Pd2B [Pnnm]; r2SCAN meta-GGA; compression modulus: 185 GPa
HfPt4Zn3 [Pmma]; r2SCAN meta-GGA; compression modulus: 195 GPa
tetragonal W5Si3; r2SCAN meta-GGA; compression modulus: 288 GPa
Ba2CrNbO6 [P6_3/mmc]; r²SCAN+U; compression modulus: 149 GPa
spinel Mn2TiO4 [Fd-3m]; r²SCAN+U; compression modulus: 163 GPa
Er2CTe [P6_3/mmc]; r²SCAN+rVV10; compression modulus: 101 GPa
D03 Fe3Ni; r2SCAN meta-GGA; compression modulus: 187 GPa
La4GeTe3 [Cmmm]; r²SCAN+rVV10; compression modulus: 59 GPa